formula; case; theory; remark; change in adsorbate binding energy from the clean surface (positive = weakened, negative = strengthened) [eV]
Mo((CH3)3CN)2Cl2 adsorbed on Mo(110) precovered with 9.1 NH per nm²; in-plane cell area 1.75 nm²; RPBE//rev-vdW-DF2; "the same calculation in rev-vdW-DF2 missed its lab check on clean surfaces; the layer rearranges into a higher form than its reference, and a lower one may exist; an adsorbed state may be short-lived; it may split as it lands; the layer has a lower arrangement that the search missed"; 2.82
HCO* on cod-precovered Ru(0001) (1.3 cod/nm²); 1.59 nm² cell, cod: 1,5-cyclooctadiene; rev-vdW-DF2; "this method missed its lab check on clean surfaces; an adsorbed state may be short-lived; the clean surface's cell may differ in width"; -0.01
H2O2 adsorbed on O-precovered Rh(111) with 11.9 O atoms per nm²; in-plane cell area 1.01 nm²; rev-vdW-DF2; "this method missed its lab check on clean surfaces; an adsorbed state may be short-lived"; -0.02
adsorbed NH2 on Ir(211) bearing 1.6 preadsorbed 1,1,1,5,5,5-hexafluoroacetylacetonate (hfac) groups per nm²; 1.82 nm² cell, hfac: hexafluoroacetylacetonate; r2SCAN+rVV10//rev-vdW-DF2; "the same calculation in rev-vdW-DF2 missed its lab check on clean surfaces; the clean surface's cell may differ in width"; -0.06